Computed values

Compound; Space group; Case; Theory; Calculated energy gap [eV]; measured
La2NiGe3; Pmm2, no. 25; -; HSE06 hybrid DFT; 0.0; La2NiGe3 (AlB2-derived hexagonal): band gap = 0 eV (a metal, no gap)
TaAg2Cu3; P4mm, no. 99; at 16 GPa; DFT (PBEsol); 0.0; -
ordered ZnSe0.2Te0.8; R3m, no. 160; -; HSE06 hybrid DFT; 1.7; -
Li2BaSrSb2; P-3m1, no. 164; -; HSEsol+SOC; 0.9; -
Hg3ZnS2Te2; Pmm2, no. 25; +2.4% isotropic strain within the (001) plane; r2SCAN+D3(BJ); 0.0; -
NaCd2InSe4; I-42m, no. 121; -; HLE16; 2.0; -
W3Se2Te4; P-6m2, no. 187; uniaxial [0001] strain of -0.8%; HISS; 0.6; -
Co2NiAl3; P4/mmm, no. 123; -; PBEsol+DMFT; 0.0; -